DFT results

r2SCAN with HSE06's shift run on Ge15S40Se16Te29 glass (remark: a learned potential made the glass; this method failed a lab check: Tauc gap, between like materials) finished: calculated Tauc band gap = 1.25 eV
r2SCAN with HSE06's shift run on amorphous Hf53Si24Nb23 oxide (remark: a learned potential made the glass) finished: calculated Tauc band gap = 4.48 eV, refractive index (633 nm) = 1.954
DFT-r2SCAN run on Si0.92Al0.08OxNy glass (N/(N+O) = 0.42) (remark: a learned potential made the glass) finished: static dielectric constant = 6.47
r2SCAN with HSE06's shift run on amorphous Ge25Ga12Se63 (remark: a learned potential made the glass; this method failed a lab check: Tauc gap, between like materials) finished: calculated Tauc band gap = 1.50 eV
DFT-r2SCAN run on Zn0.35Si0.29Sn0.22Ga0.14O1.58 glass (remark: a learned potential made the glass) finished: static dielectric constant = 9.96
DFT-r2SCAN run on Al19Ni44P10Ti27 glass (remark: a learned potential made the glass) finished: density ρ = 5.987 g/cm^3, mean coordination number = 12.0, average bond length = 2.635 Å, formation energy E_f = -0.551 eV atom⁻¹
DFT-HSE06 run on Ga6Se33.1Si17Te43.9 glass (remark: a learned potential made the glass) finished: calculated Eg excluding tail states = 1.67 eV
r2SCAN with HSE06's shift run on Ge18S11Te71 glass (remark: a learned potential made the glass) finished: refractive index (1550 nm) = 4.194
r2SCAN with HSE06's shift run on amorphous Ta54Ge46 oxide (remark: a learned potential made the glass) finished: calculated Tauc band gap = 5.03 eV, refractive index (633 nm) = 1.900
r2SCAN with HSE06's shift run on Ge0.5Ti0.5O2 glass (remark: a learned potential made the glass) finished: calculated Tauc band gap = 4.50 eV, refractive index (633 nm) = 1.990
DFT-r2SCAN run on Si0.88H0.12 glass (ρ = 2.144 g/cm³) (remark: a learned potential made the glass) finished: static dielectric constant = 14.3
DFT-r2SCAN run on glassy Si–Ca–Al–O (26.2 at.% Si, 5.7 at.% Ca, 3.9 at.% Al and 64.1 at.% O) (remark: a learned potential made the glass) finished: static dielectric constant = 5.57
r2SCAN with HSE06's shift run on Nb0.5Ta0.5O2.5 glass (remark: a learned potential made the glass) finished: calculated Tauc band gap = 4.27 eV, refractive index (633 nm) = 2.168
DFT-r2SCAN run on Al0.54La0.46OxNy glass (N/(N+O) = 0.14) (remark: a learned potential made the glass) finished: static dielectric constant = 17.8
r2SCAN+rVV10 run on Ge27Se26Si24Te23 glass (remark: a learned potential made the glass) finished: density ρ = 4.367 g/cm^3, modulus of elasticity in tension = 30.6 GPa, mean coordination number = 3.00, average bond length = 2.474 Å, formation energy E_f = -0.0695 eV atom⁻¹
r2SCAN+rVV10 run on Ba0.36Zr0.33Hf0.31OxNy glass (N/(N+O) = 0.3) (remark: a learned potential made the glass) finished: density ρ = 6.476 g/cm^3, modulus of elasticity in tension = 82.9 GPa, mean cationic coordination number ⟨CN⟩ = 5.91, average bond length = 2.388 Å, formation energy E_f = -2.88 eV atom⁻¹